First-principles data

In3Te (Pnma), (001) surface, 12.9 Å film by r2SCAN (remark: doubtful) → N(E) within ~0.2 eV of EF 0.377 states/eV per atom
Sc2HfCu, (110)-oriented film, around 9 Å in thickness, indices relative to the ordered structure's axes by HISS → N(E) within ~0.2 eV of EF 0.822 states/eV per atom
RuRh2Co2Al5 (Cm) by PBEsol → N(E) within ~0.2 eV of EF 0.194 states/eV per atom, polycrystalline shear modulus in the Voigt-Reuss-Hill approximation 125.3 GPa, VRH Young's modulus 312.6 GPa, Poisson's ratio (Hill) 0.248, longitudinal sound velocity vl (polycrystalline) 7.064 km s⁻¹, aggregate shear-wave velocity VS 4.091 km s⁻¹
Sc3PdAg2(110) surface (P4/mmm), 9.4-Å-thick slab by r2SCAN → N(E) within ~0.2 eV of EF 0.909 states/eV per atom
MgSnP, (10-11) film, about 8 Å thick (on the ordered crystal's own axes) by r2SCAN → N(E) within ~0.2 eV of EF 0.432 states/eV per atom
Fe6CoPt2Ni (P4mm) by HSE06 → N(E) within ~0.2 eV of EF 0.360 states/eV per atom, DOS spin polarization near EF -43.05 %, maximum spin magnetic moment on a single atom 3.514 μ_B
Pt2NiCu3(100) surface (C2/m), 15.6-Å-thick slab by HSE12s → N(E) within ~0.2 eV of EF 0.366 states/eV per atom
IrRhCo2(100) surface (I-4m2), 5.4-Å-thick slab by PBEsol → N(E) within ~0.2 eV of EF 1.930 states/eV per atom, DOS spin polarization near EF -29.93 %, maximum spin magnetic moment on a single atom 1.720 μ_B
CaAuInGa(110) surface (Cmc21), 12.5-Å-thick slab by r2SCAN → N(E) within ~0.2 eV of EF 0.366 states/eV per atom
Rh5Sn(010) surface (Cmmm), 5.8-Å-thick slab by HSE06 → N(E) within ~0.2 eV of EF 0.983 states/eV per atom
Sc2RuCo(110) surface (Fm-3m), 6.6-Å-thick slab by r2SCAN → N(E) within ~0.2 eV of EF 1.136 states/eV per atom
ScNi2Zn(110) surface (P4/mmm), 8.8-Å-thick slab by r2SCAN → N(E) within ~0.2 eV of EF 0.433 states/eV per atom